Simulation summary

[r2SCAN+rVV10] NbSe2 (Pa-3): formation energy = -0.54 eV per atom
[r2SCAN+SOC] Nb3VMoC5 (No. 8) (remark: doubtful: it includes the strain energy of another functional's geometry): formation energy = -0.49 eV per atom